Calculated properties

| compound | symmetry | system | method | remark | result |
|---|---|---|---|---|---|
| Cs2SrSnTe4 | I-42m | - | PBEsol | - | K_0 15 GPa |
| ZnN6 | No. 5 | - | r2SCAN | doubtful | conduction-band effective mass 1.44 m_e |
| Zr3SSe5 | P3m1 | at 4 GPa | GFN1-xTB (tight binding) | doubtful: it relaxed to a cell whose proportions differ from the given one's by over 8% | lowest zone-centre optic mode frequency (negative when imaginary) 27.17 cm^-1 |
| BaSrZr2O6 | Imm2 | - | r2SCAN | - | conduction-band effective mass 0.67 m_e |
| Cs2SrMgI2Br4 | No. 139 | - | HSE06 | - | conduction-band effective mass 0.30 m_e |
| MnFe7 | No. 225 | - | vdW-DF-cx+SOC | - | net magnetization 2.68 μB per atom |
| SnPtO4 | No. 65 | - | MACE-MPA-0 (machine-learned potential) | - | ΔH_f -1.19 eV/atom |
| In4AuSb5 | No. 82 | - | BEEF-vdW | - | volume per atom 36.2 Å^3/atom |